Computed values

## CoAg2Ni6Cu6 (Fmm2), at 4 GPa
PBEsol results
volume: 11 Å³/atom

## Dy4SnSiS2 (I-4m2)
SevenNet-0 (machine-learned potential) results
bulk modulus: 77 GPa